DFT results

## (001) V$_{2}$Al$_{2}$O$_{7}$ surface (space group C2/c), 14.5 Å film
r2SCAN+D3(BJ)-ATM results
ionisation energy: 4.98 eV

## (001) Ag$_{4}$BaSb$_{2}$ surface (space group P4$_{2}$/mnm), 11.2 Å film
DFT (r2SCAN) results
density of states within about 0.2 eV of the Fermi energy: 0.226 states/eV per atom

## ordered Mg$_{0.25}$Hg$_{0.75}$Te (space group R3m)
DFT (PBEsol) results
V/N: 34.2 Å³ per atom

## (100) RbFr$_{4}$Br$_{5}$ surface (space group Immm), 7.7 Å film
HSEsol results
ionisation energy: 5.91 eV

## SnBa$_{2}$Te$_{3}$ (space group C2/c)
DFT (r2SCAN) results
formation enthalpy: -1.46 eV atom⁻¹

## Al$_{8}$Mo$_{3}$ (space group C2/m), substitutional zinc impurity at the aluminum site (site 4 of 4), 1 in 24
hybrid DFT (HSE06) results
density of states within about 0.4 eV of the Fermi energy: 0.228 states/eV per atom

## (11$\bar{2}$0) AlZnSbTe surface (space group R3m), 8.7 Å film
PET-OMAD-S (machine-learned potential) results
surface energy σ: 0.46 J m-2

## (100) ScSbTe surface (space group I4/mmm), 4.1 Å film
SCAN+rVV10 results
CBM depth below vacuum: 4.32 eV

## GaNi$_{14}$W (space group P4/mmm)
DFT (r2SCAN) results
density of states within about 0.4 eV of the Fermi energy: 0.967 states/eV per atom
spin polarisation in the vicinity of the Fermi level: -59.64 %
largest local magnetic moment (spin contribution): 0.967 μ_B

## AlHg$_{2}$AgSe$_{4}$ (space group I$\bar{4}$2m)
hybrid DFT (HSE06) results
V/N: 27.1 Å³ per atom

## (11$\bar{2}$0) ScYCS surface (space group R3m), 5.3 Å film
DFT (r2SCAN) results
⟨d$_{NN}$⟩: 2.317 Å
film thickness measured between the outermost atomic centers: 4.094 Å
closest atom–atom distance: 2.156 Å

## Nb$_{4}$Ta$_{4}$CN$_{3}$ (space group P3m1), neutral nitrogen-site vacancy (site 2 of 3), 48-atom cell
DFT (r2SCAN) results
mean radial displacement of the defect's first coordination shell (positive outward): 0.006 Å
largest atomic shift in the host crystal: 0.027 Å